With HSE06, we obtain for ordered In0.5Ga1.5O3 [Cm] a theoretical band gap of 3.7 eV. When In0.5Ga1.5O3 (alloy) is measured, the band gap is 4.55 eV (film).

With evGW0, we obtain for Sr2TaO3N [Immm] a theoretical band gap of 2.3 eV.